Calculated properties

formula & system & theory & remark & result \\
\hline
interstitial O near the interface of HfO2 on Si(001) & 0.9 Å into the amorphous HfO2 from interface 2, the lower (001) face of Si against HfO2, bonded to 1 Hf + 1 Si at charge 0, bonded to 1 Hf + 1 Si at charge -2 & DFT-HSE06 & one site in one model; its rebonding leaves an atom further out short of a bond; this method missed its lab check & isotropic HFCC (29Si) of the atom with the largest spin population, charge state -1 -312.2 MHz \\
O vacancy in the near-interface region of amorphous SiO$_2$ on a single MoS$_2$ layer & 7.3 Å into the amorphous SiO2 from interface 2, at a site bonded to 2 Si & HSE06+D3(BJ) & one site in one model; this method missed its lab check & isotropic HFCC (29Si) of the atom with the largest spin population, charge state +1 -1384.3 MHz \\